First-principles data

[DFT (r2SCAN)] ZrTi2N (P63/mmc), (20-23) surface: E_surf = 2.0 J m-2
[DFT (r2SCAN)] (1 1 0)-oriented BaCs4I5 surface (I4/m): E_surf = 0.1 J m-2